At the PBE0-D3(BJ)//ωB97X-D3(BJ) level, the gas-phase dissociative ionization e⁻ + CoCp(CO)(OH2) → CoCp(CO) + H2O⁺ + 2 e⁻ (remark: not checked against measurements; a ground state's spin is unsure) shows a thermochemical threshold at 0 K of 12.68 eV.
According to r2SCAN ΔSCF on r2SCAN+rVV10 geometries, a surface Ni atom (bonded to H and 9 Ni, and to N of the adsorbate; 0.2 Å above the adsorbate-free surface's top heavy atom) beside the adsorbed product of the step NH3 → NH2* + H* (NH3 dissociates at a bond to H) on bare Ni(111) (coverage 1.20 per nm²) (remark: its calibration, in a metal, may not carry over; the product may have lower forms; about the mean of a spin-split line) has a binding energy of the Ni 2p3/2 photoemission line (zero at the Fermi level, calibrated using one measured line) of 852.28 eV.
At the PBEsol ΔSCF on r2SCAN geometries level, B_C-S_C in cubic diamond (carbon) (charge +1, atom: S with 3 C at 1.70 Å and 1 B at 1.72 Å, part of the defect) (remark: such values missed their lab check, which had only other elements; one k-point can split like atoms by about 0.3 eV) shows a S 2p core-level binding energy shift relative to substitutional S on the C site in charge state +2 of -1.78 eV.
At the ωB97X-D3(BJ) level, gaseous Nb(CH3)2F3 shows a μ_tot of 1.62 D.
According to hybrid DFT (HSE06), As_Ga-Ga_As in zincblende gallium monoarsenide (F-43m) (charge -1, spin 1/2, about C3v symmetry, nucleus: As with 4 Ga at 2.45 to 2.46 Å, 3.93 Å from the atom with the most spin, mean of 6 alike) (remark: this charge is never the stable one; the isotropic part lacks core polarization; in a test radical the isotropic part was over 25% off the all-electron value) has a ⁷⁵As isotropic hyperfine coupling constant a_iso of 67.5 MHz and a ⁷⁵As dipolar hyperfine coupling A_dip (A∥ = A_iso + 2A_dip) of 3.49 MHz.
According to HSE06 ΔSCF on r2SCAN+rVV10 geometries, a surface O atom (bonded to 2 Ta, and to Zr of the adsorbate; 2.6 Å below the adsorbate-free surface's top heavy atom) beside the adsorbed product of the step O-Zr(NMe2)3* + H2O → O-Zr(NMe2)2(OH)* + HNMe2 (earlier: Zr(NMe2)4 binds at O-H and loses NMe2 as HNMe2) on amorphous Ta2O5 with 4.7 OH per nm² (coverage 0.79 per nm²) (remark: its lab check passed, but had no case like this; one small patch, and a learned potential made the glass; the surface is metastable, as it has a lower form; one NMe2 had taken a further hydrogen beforehand, which the equation doesn't show; the product may have lower forms) has an EB(O 1s) (adsorbate-free surface E_vac = 0, calibrated to one experimental line) of 535.68 eV and an O 1s BE shift from the substrate signal of 0.36 eV.
At the r2SCAN+rVV10 level, (V, N)-codoped ZrO2 in the antipolar Pbca structure (6.25% cation and 3.12% anion substitution, respectively) (stress-free, one quasi-random Zr30V2O62N2 cell) shows a mean net Bader charge of V of 2.16 e, a mean net Bader charge of Zr of 2.69 e, a mean net Bader charge of O of -1.33 e and a mean net Bader charge of N of -1.13 e.
At the DFT (r2SCAN) level, a Zn atom (bonded to 4 O; 3.49 Å from the defect) at an O vacancy (charge 0; the missing O was bonded to 2 Ga and 1 Zn; nearest metals Ga at 1.5 Å, Ga at 1.5 Å, Zn at 2.3 Å, Ga at 2.9 Å and Ga at 3.3 Å) in amorphous Ga-Zn oxide (Ga:Zn = 2:1) (remark: not checked against measurements; a learned potential made the glass; with the core hole its sign may differ) shows an initial-state Zn 1s core-level shift (CLS) from the mean Zn binding energy in the defect-free film of -0.15 eV and a Zn 1s binding energy shift in the initial-state approximation, relative to the same atom without the defect of 0.11 eV.
At the r2SCAN on r2SCAN+rVV10 geometries level, an unsupported 6-cation-layer (100) slab cleaved from ferroelectric o-ZrO2 (Pca21) (polar axis c, 1×2 cell, bare, doped with 2 Sc for Zr and 1 O vacancy per 51 Å² cell, dopants in the outermost cation layer) (remark: the same calculation in r2SCAN+rVV10 missed its lab check; the doped film is only metastable; includes a rearrangement of a face with the dopants in the middle) shows a segregation energy from the film center, negative if favorable of -0.497 eV per Sc.
According to PBE0-D3(BJ) on r2SCAN+rVV10 geometries, the reaction Si-Si + HBr → Si-Br + H-Si of one molecule with one Si-Si bond in amorphous SiO_x network with stoichiometry x = 1.75 (represented by Si40O70) (at one 2.38 Å bond picked as typical, with the attacked Si bonded to 3 O and 1 Si, and the leaving Si to 3 O and 1 Si at angles of 107°, 108° and 118° to the bond) (remark: not checked against measurements; the glass is a bond-switching model) has a reactant complex energy with respect to the isolated molecule and the empty glass of 0.10 eV.
At the binary-encounter-Bethe (BEB) theory on Hartree-Fock orbitals with an ωB97M-V threshold level, gaseous EtPO3H2 (name: ethylphosphonic acid) (remark: this method missed its lab check) shows a σ_max (total electron-impact ionization) of 12.2 Å².
At the RPBE//rev-vdW-DF2 level, the reaction Al(CH3CH(CH2)CH3)(dmap)* → Al(dmap)* + CH3CH(CH2)CH3* on Al-terminated NiAl(100) (dmap: 1-dimethylamino-2-propoxide) (remark: the saddle has no imaginary mode on a rigid slab) shows an activation energy from the adsorbed reactant of 0.70 eV.
At the r2SCAN+rVV10 level, polar Pca2₁ ZrO2 with cation-site fractions of 6.25% Ca and 12.5% Nb (stress-free, one quasi-random Zr26Nb4Ca2O64 cell) shows a mean static dielectric constant at fixed strain of 28.3, a clamped static relative permittivity along a (long axis) of 22.8, a b-axis static k value at fixed strain of 32.5 and a static dielectric constant along the polar c axis at fixed strain of 29.6.
According to DD-PBE0 on HSE06 geometries, Hf_Zr-Y_Zr in monoclinic zirconium(IV) oxide (charge +1, spin 1, about C1 symmetry, nucleus: Y with 7 O at 2.17 to 2.37 Å, part of the defect, 2.37 Å from the atom with the most spin) (remark: the isotropic part lacks core polarization) has a ⁸⁹Y isotropic hyperfine coupling constant of 2.47 MHz and a ⁸⁹Y uniaxial hyperfine constant (A∥ − a_iso)/2 of -0.22 MHz.
According to r2SCAN ΔSCF on r2SCAN+rVV10 geometries, a C atom (bonded to 3 H and Si; one of 3 alike) of intact adsorbed SiMe4 on pristine monoclinic HfO2(001) (coverage 0.95 per nm²) (remark: its lab check passed, but had no case like this; the surface is metastable, as it has a lower form) has an EB(C 1s) (adsorbate-free surface E_vac = 0, calibrated to one experimental line) of 289.67 eV.
At the r2SCAN on HSE06 geometries level, Al_Zr-Y_Zr in hafnium zirconate (HfZrO4) (Pc) (polar orthorhombic phase, Hf and Zr in alternate (001) planes, charge -1, spin 1/2, about C1 symmetry, nucleus: O with 1 Al at 1.91 Å, 1 Hf at 2.30 Å and 1 Y at 2.58 Å, with the most spin) (remark: this charge is never the stable one; in a test radical the isotropic part was over 25% off the all-electron value) shows an isotropic part of the ¹⁷O hyperfine tensor of -90.0 MHz and a ¹⁷O dipolar hyperfine coupling T (A∥ = a_iso + 2T) of -105 MHz.